A substitutional Cr impurity at the Sc site in ordered Sc0.125Al0.875N (Cm) (ordered alloy) was studied in r2SCAN with HSE06 band edges (remark: this method missed its lab check on levels), where its ZPL (h⁺ capture at q = 0) equals 3.17 eV, its Franck–Condon relaxation energy on hole trapping by the 0 charge state equals 0.72 eV, its mean phonon energy ħω for hole capture at q = 0 equals 85 meV, its lower bound to the Huang-Rhys S factor for hole capture at a centre in charge state 0 equals 8.5, its classical nonradiative hole-trapping barrier (defect charge 0 before capture) equals 2.11 eV and its 300 K emission peak width (FWHM) for capture of a VBM hole by the 0 charge state equals 0.60 eV. A substitutional Mn impurity at the Zr site in tetragonal ZrO2 was studied in DD-RSH-CAM (remark: this method missed its lab check on levels), where its ZPL position for electron capture by a center of charge -1 equals 3.92 eV, its structural relaxation energy after a defect of charge -1 captures an electron equals 2.06 eV, its mean phonon energy ħω for electron capture at q = -1 equals 64 meV, its lower limit on the Huang–Rhys factor for electron capture by a center of charge -1 equals 32.3, its classical barrier for nonradiative electron capture in the -1 charge state equals 0.42 eV and its emission peak energy for radiative electron capture in charge state -1 equals 1.86 eV. Within HSE06, a substitutional In impurity at the Cu site in Cu2O (Pn-3m) is found to have a ZPL position for electron capture by a center of charge +1 of 1.47 eV, a structural relaxation energy after a defect of charge +1 captures an electron of 0.21 eV, a mean phonon energy ħω for electron capture at q = +1 of 47 meV, a classical barrier for nonradiative electron capture in the +1 charge state of 1.84 eV, an emission peak energy for radiative electron capture in charge state +1 of 1.26 eV and an emission FWHM at room temperature for electron capture in charge state +1 of 0.28 eV. P in an interstitial position in α-Si3N4 was studied in HSE06 (remark: a lower state may be missing; this method missed its lab check on levels), where its ZPL (h⁺ capture at q = -1) equals 3.36 eV, its Franck–Condon relaxation energy on hole trapping by the -1 charge state equals 1.22 eV, its mean phonon energy ħω for hole capture at q = -1 equals 66 meV, its lower bound to the Huang-Rhys S factor for hole capture at a centre in charge state -1 equals 18.5, its classical nonradiative hole-trapping barrier (defect charge -1 before capture) equals 0.94 eV and its luminescence band maximum for radiative capture of a hole by the defect with charge -1 equals 2.14 eV. A substitutional Ni impurity at the B site in zincblende BP was studied in HSE06 (remark: this method missed its lab check on levels), where its ZPL (h⁺ capture at q = -1) equals 1.12 eV, its Franck–Condon relaxation energy on hole trapping by the -1 charge state equals 0.12 eV, its mean phonon energy ħω for hole capture at q = -1 equals 81 meV, its lower bound to the Huang-Rhys S factor for hole capture at a centre in charge state -1 equals 1.5, its classical nonradiative hole-trapping barrier (defect charge -1 before capture) equals 2.10 eV and its luminescence band maximum for radiative capture of a hole by the defect with charge -1 equals 1.00 eV. A substitutional Ru impurity at the Ge site in α-GeSe was studied in HSE06 (remark: a charge may not be stable), where its ZPL (h⁺ capture at q = -1) equals 1.00 eV, its Franck–Condon relaxation energy on hole trapping by the -1 charge state equals 0.42 eV, its mean phonon energy ħω for hole capture at q = -1 equals 13 meV, its lower bound to the Huang-Rhys S factor for hole capture at a centre in charge state -1 equals 32.7, its classical nonradiative hole-trapping barrier (defect charge -1 before capture) equals 0.20 eV and its luminescence band maximum for radiative capture of a hole by the defect with charge -1 equals 0.58 eV. A substitutional W impurity at the Ga site in ordered Ga0.125Al0.875N (Cm) (ordered alloy) was studied in r2SCAN with HSE06 band edges, where its ZPL position for electron capture by a center of charge +2 equals 2.96 eV, its structural relaxation energy after a defect of charge +2 captures an electron equals 0.67 eV, its mean phonon energy ħω for electron capture at q = +2 equals 92 meV, its lower limit on the Huang–Rhys factor for electron capture by a center of charge +2 equals 7.3, its classical barrier for nonradiative electron capture in the +2 charge state equals 1.95 eV and its emission FWHM at room temperature for electron capture in charge state +2 equals 0.60 eV. Within HSE06, a substitutional Al impurity at the Si site in hafnon (HfSiO4) (remark: not checked against measurements) is found to have a ZPL position for electron capture by a center of charge 0 of 6.52 eV, a structural relaxation energy after a defect of charge 0 captures an electron of 1.34 eV, a mean phonon energy ħω for electron capture at q = 0 of 61 meV, a lower limit on the Huang–Rhys factor for electron capture by a center of charge 0 of 22.0, a classical barrier for nonradiative electron capture in the 0 charge state of 5.02 eV and an emission peak energy for radiative electron capture in charge state 0 of 5.18 eV. Within r2SCAN with HSE06 band edges, a substitutional As impurity at the F site in tetragonal MgF2 (remark: an unsure finite-size correction) is found to have a ZPL position for electron capture by a center of charge +2 of 4.81 eV, a structural relaxation energy after a defect of charge +2 captures an electron of 2.77 eV, a mean phonon energy ħω for electron capture at q = +2 of 49 meV, a lower limit on the Huang–Rhys factor for electron capture by a center of charge +2 of 57.0, a classical barrier for nonradiative electron capture in the +2 charge state of 0.38 eV and an emission FWHM at room temperature for electron capture in charge state +2 of 1.01 eV. A substitutional B impurity at the Si site in Si2CN4 (Aea2) was studied in r2SCAN with HSE06 band edges + a polaron self-interaction correction (remark: this method missed its lab check on levels), where its ZPL position for electron capture by a center of charge 0 equals 4.00 eV, its structural relaxation energy after a defect of charge 0 captures an electron equals 0.80 eV, its mean phonon energy ħω for electron capture at q = 0 equals 102 meV, its lower limit on the Huang–Rhys factor for electron capture by a center of charge 0 equals 7.8, its classical barrier for nonradiative electron capture in the 0 charge state equals 3.18 eV and its emission FWHM at room temperature for electron capture in charge state 0 equals 0.69 eV. A substitutional Re impurity at the Zn site in ZnInGaO4 (R3m) was studied in HSE06, where its ZPL position for electron capture by a center of charge +4 equals 2.08 eV, its structural relaxation energy after a defect of charge +4 captures an electron equals 0.94 eV, its mean phonon energy ħω for electron capture at q = +4 equals 84 meV, its lower limit on the Huang–Rhys factor for electron capture by a center of charge +4 equals 11.3, its classical barrier for nonradiative electron capture in the +4 charge state equals 0.34 eV and its emission peak energy for radiative electron capture in charge state +4 equals 1.14 eV. Within r2SCAN with HSE06 band edges, a substitutional H impurity at the O site in α-quartz GeO2 (P3121) (remark: this method missed its lab check on levels) is found to have a ZPL (h⁺ capture at q = 0) of 4.26 eV, a Franck–Condon relaxation energy on hole trapping by the 0 charge state of 1.76 eV, a mean phonon energy ħω for hole capture at q = 0 of 47 meV, a classical nonradiative hole-trapping barrier (defect charge 0 before capture) of 0.88 eV and a 300 K emission peak width (FWHM) for capture of a VBM hole by the 0 charge state of 0.80 eV. Within r2SCAN+rVV10 with HSE06 band edges, a substitutional I impurity at the S site in molybdenite (MoS2) (P63/mmc) (remark: this method missed its lab check on levels) is found to have a ZPL (h⁺ capture at q = 0) of 1.06 eV, a Franck–Condon relaxation energy on hole trapping by the 0 charge state of 0.05 eV and a 300 K emission peak width (FWHM) for capture of a VBM hole by the 0 charge state of 0.12 eV. Interstitial N in CaF2 (Fm-3m) was studied in HSE06 (remark: a lower state may be missing; this method missed its lab check on levels), where its ZPL (h⁺ capture at q = -1) equals 4.95 eV, its Franck–Condon relaxation energy on hole trapping by the -1 charge state equals 2.06 eV, its luminescence band maximum for radiative capture of a hole by the defect with charge -1 equals 2.90 eV and its 300 K emission peak width (FWHM) for capture of a VBM hole by the -1 charge state equals 0.85 eV. Cr in an interstitial position in sphalerite ZnTe was studied in DD-RSH-CAM (remark: a lower state may be missing; the guest may have taken a host atom's site; this method missed its lab check on levels), where its ZPL (h⁺ capture at q = 0) equals 2.30 eV, its Franck–Condon relaxation energy on hole trapping by the 0 charge state equals 1.20 eV, its luminescence band maximum for radiative capture of a hole by the defect with charge 0 equals 1.09 eV and its 300 K emission peak width (FWHM) for capture of a VBM hole by the 0 charge state equals 0.59 eV. Within r2SCAN with HSE06 band edges, Cl on F's site in alpha-AlF3 (R-3c) is found to have a ZPL position for electron capture by a center of charge +1 of 8.07 eV, a structural relaxation energy after a defect of charge +1 captures an electron of 1.76 eV, a mean phonon energy ħω for electron capture at q = +1 of 62 meV, a lower limit on the Huang–Rhys factor for electron capture by a center of charge +1 of 28.3, a classical barrier for nonradiative electron capture in the +1 charge state of 5.66 eV and an emission FWHM at room temperature for electron capture in charge state +1 of 0.85 eV. Within r2SCAN+rVV10 with HSE06 band edges, a substitutional W impurity at the B site in h-BN is found to have a ZPL (h⁺ capture at q = 0) of 3.06 eV, a Franck–Condon relaxation energy on hole trapping by the 0 charge state of 0.70 eV, a mean phonon energy ħω for hole capture at q = 0 of 96 meV, a lower bound to the Huang-Rhys S factor for hole capture at a centre in charge state 0 of 7.3, a classical nonradiative hole-trapping barrier (defect charge 0 before capture) of 2.01 eV and a 300 K emission peak width (FWHM) for capture of a VBM hole by the 0 charge state of 0.62 eV. Within DD-RSH-CAM, substitutional Mn in diamond cubic Si (Fd-3m) (remark: this method missed its lab check on levels) is found to have a ZPL (h⁺ capture at q = -1) of 0.68 eV, a Franck–Condon relaxation energy on hole trapping by the -1 charge state of 0.11 eV, a mean phonon energy ħω for hole capture at q = -1 of 42 meV, a lower bound to the Huang-Rhys S factor for hole capture at a centre in charge state -1 of 2.7, a classical nonradiative hole-trapping barrier (defect charge -1 before capture) of 0.70 eV and a luminescence band maximum for radiative capture of a hole by the defect with charge -1 of 0.57 eV. A substitutional Mn impurity at the Si site in 3C-SiC (F-43m) was studied in DD-RSH-CAM (remark: this method missed its lab check on levels), where its ZPL position for electron capture by a center of charge +1 equals 1.41 eV, its structural relaxation energy after a defect of charge +1 captures an electron equals 0.26 eV, its mean phonon energy ħω for electron capture at q = +1 equals 82 meV, its lower limit on the Huang–Rhys factor for electron capture by a center of charge +1 equals 3.1, its classical barrier for nonradiative electron capture in the +1 charge state equals 1.30 eV and its emission peak energy for radiative electron capture in charge state +1 equals 1.15 eV. A substitutional Ti impurity at the Al site in CuAu-ordered Ga0.5Al0.5As (ordered alloy) was studied in HSE06 (remark: this method missed its lab check on levels), where its ZPL position for electron capture by a center of charge +1 equals 1.37 eV, its structural relaxation energy after a defect of charge +1 captures an electron equals 0.13 eV, its mean phonon energy ħω for electron capture at q = +1 equals 30 meV, its lower limit on the Huang–Rhys factor for electron capture by a center of charge +1 equals 4.4, its classical barrier for nonradiative electron capture in the +1 charge state equals 2.95 eV and its emission peak energy for radiative electron capture in charge state +1 equals 1.24 eV. Within DD-RSH-CAM, Cl on O's site in YAG (Y3Al5O12) (Ia-3d) (remark: a lower state may be missing; a charge may not be stable; this method missed its lab check on levels) is found to have a ZPL (h⁺ capture at q = 0) of 7.21 eV, a Franck–Condon relaxation energy on hole trapping by the 0 charge state of 1.06 eV, a mean phonon energy ħω for hole capture at q = 0 of 63 meV, a lower bound to the Huang-Rhys S factor for hole capture at a centre in charge state 0 of 16.8, a classical nonradiative hole-trapping barrier (defect charge 0 before capture) of 8.92 eV and a luminescence band maximum for radiative capture of a hole by the defect with charge 0 of 6.15 eV. Within DD-RSH-CAM, a substitutional Nb impurity at the Zr site in ordered PbZr0.5Ti0.5O3 (R3m) (remark: this method missed its lab check on levels) is found to have a ZPL (h⁺ capture at q = 0) of 3.24 eV, a Franck–Condon relaxation energy on hole trapping by the 0 charge state of 1.00 eV, a mean phonon energy ħω for hole capture at q = 0 of 79 meV, a lower bound to the Huang-Rhys S factor for hole capture at a centre in charge state 0 of 12.6, a classical nonradiative hole-trapping barrier (defect charge 0 before capture) of 1.26 eV and a luminescence band maximum for radiative capture of a hole by the defect with charge 0 of 2.24 eV. Rh on W's site in 2H-WS2 (P63/mmc) was studied in DD-RSH-CAM, where its ZPL position for electron capture by a center of charge 0 equals 0.89 eV, its structural relaxation energy after a defect of charge 0 captures an electron equals 0.13 eV, its mean phonon energy ħω for electron capture at q = 0 equals 20 meV, its lower limit on the Huang–Rhys factor for electron capture by a center of charge 0 equals 6.2, its classical barrier for nonradiative electron capture in the 0 charge state equals 1.15 eV and its emission peak energy for radiative electron capture in charge state 0 equals 0.76 eV. A substitutional C impurity at the N site in YAl3N4 (Cm) (ordered alloy, Wyckoff position 2a, neighbors: 2 Al + 2 Y, mean distance 1.99 Å) was studied in DD-RSH-CAM (remark: this method missed its lab check on levels), where its ZPL (h⁺ capture at q = -1) equals 2.63 eV, its Franck–Condon relaxation energy on hole trapping by the -1 charge state equals 0.57 eV, its mean phonon energy ħω for hole capture at q = -1 equals 71 meV, its lower bound to the Huang-Rhys S factor for hole capture at a centre in charge state -1 equals 8.1, its classical nonradiative hole-trapping barrier (defect charge -1 before capture) equals 1.85 eV and its luminescence band maximum for radiative capture of a hole by the defect with charge -1 equals 2.06 eV. Within r2SCAN with HSE06 band edges, a substitutional As impurity at the O site in ferroelectric LiTaO3 (R3c) (remark: this method missed its lab check on levels) is found to have a ZPL (h⁺ capture at q = -1) of 3.92 eV, a Franck–Condon relaxation energy on hole trapping by the -1 charge state of 1.10 eV, a mean phonon energy ħω for hole capture at q = -1 of 53 meV, a lower bound to the Huang-Rhys S factor for hole capture at a centre in charge state -1 of 20.9, a classical nonradiative hole-trapping barrier (defect charge -1 before capture) of 1.79 eV and a 300 K emission peak width (FWHM) for capture of a VBM hole by the -1 charge state of 0.65 eV. Mn in an interstitial position in Si2ON2 (Cmc21) was studied in HSE06 (remark: a lower state may be missing; this method missed its lab check on levels), where its ZPL (h⁺ capture at q = +1) equals 3.53 eV, its Franck–Condon relaxation energy on hole trapping by the +1 charge state equals 0.89 eV, its mean phonon energy ħω for hole capture at q = +1 equals 75 meV, its classical nonradiative hole-trapping barrier (defect charge +1 before capture) equals 1.95 eV, its luminescence band maximum for radiative capture of a hole by the defect with charge +1 equals 2.63 eV and its 300 K emission peak width (FWHM) for capture of a VBM hole by the +1 charge state equals 0.64 eV. Within r2SCAN+rVV10 with HSE06 band edges, a substitutional Sb impurity at the In site in ZB InP is found to have a ZPL (h⁺ capture at q = +1) of 0.72 eV, a Franck–Condon relaxation energy on hole trapping by the +1 charge state of 0.30 eV, a mean phonon energy ħω for hole capture at q = +1 of 31 meV, a lower bound to the Huang-Rhys S factor for hole capture at a centre in charge state +1 of 9.7, a classical nonradiative hole-trapping barrier (defect charge +1 before capture) of 0.15 eV and a 300 K emission peak width (FWHM) for capture of a VBM hole by the +1 charge state of 0.31 eV. A substitutional I impurity at the Si site in FeSi-type RuSi was studied in r2SCAN with HSE06 band edges (remark: an unsure finite-size correction; this method missed its lab check on levels), where its ZPL position for electron capture by a center of charge +3 equals 0.39 eV, its structural relaxation energy after a defect of charge +3 captures an electron equals 0.02 eV and its emission FWHM at room temperature for electron capture in charge state +3 equals 0.07 eV. A substitutional H impurity at the O site in rutile (TiO2) was studied in r2SCAN with HSE06 band edges + a polaron self-interaction correction (remark: this method missed its lab check on levels), where its ZPL (h⁺ capture at q = 0) equals 3.20 eV, its Franck–Condon relaxation energy on hole trapping by the 0 charge state equals 0.60 eV, its mean phonon energy ħω for hole capture at q = 0 equals 83 meV, its lower bound to the Huang-Rhys S factor for hole capture at a centre in charge state 0 equals 7.2, its classical nonradiative hole-trapping barrier (defect charge 0 before capture) equals 2.79 eV and its 300 K emission peak width (FWHM) for capture of a VBM hole by the 0 charge state equals 0.55 eV. W in an interstitial position in rhombohedral LiNbO3 (R3c) was studied in HSE06 (remark: a lower state may be missing; an unsure finite-size correction; the guest may have taken a host atom's site; this method missed its lab check on levels), where its ZPL (h⁺ capture at q = +5) equals 3.30 eV, its Franck–Condon relaxation energy on hole trapping by the +5 charge state equals 1.34 eV, its mean phonon energy ħω for hole capture at q = +5 equals 79 meV, its lower bound to the Huang-Rhys S factor for hole capture at a centre in charge state +5 equals 17.0, its classical nonradiative hole-trapping barrier (defect charge +5 before capture) equals 0.72 eV and its luminescence band maximum for radiative capture of a hole by the defect with charge +5 equals 1.96 eV. A substitutional O impurity at the As site in cubic BAs (F-43m) was studied in r2SCAN with HSE06 band edges (remark: this method missed its lab check on levels), where its ZPL (h⁺ capture at q = -1) equals 1.12 eV, its Franck–Condon relaxation energy on hole trapping by the -1 charge state equals 0.14 eV, its mean phonon energy ħω for hole capture at q = -1 equals 59 meV, its lower bound to the Huang-Rhys S factor for hole capture at a centre in charge state -1 equals 2.4, its classical nonradiative hole-trapping barrier (defect charge -1 before capture) equals 1.67 eV and its 300 K emission peak width (FWHM) for capture of a VBM hole by the -1 charge state equals 0.24 eV. Within r2SCAN with HSE06 band edges, Zn in an interstitial position in α-Al2O3 (remark: a lower state may be missing) is found to have a ZPL (h⁺ capture at q = 0) of 6.57 eV, a Franck–Condon relaxation energy on hole trapping by the 0 charge state of 1.63 eV, a mean phonon energy ħω for hole capture at q = 0 of 77 meV, a lower bound to the Huang-Rhys S factor for hole capture at a centre in charge state 0 of 21.1, a classical nonradiative hole-trapping barrier (defect charge 0 before capture) of 3.75 eV and a 300 K emission peak width (FWHM) for capture of a VBM hole by the 0 charge state of 0.88 eV.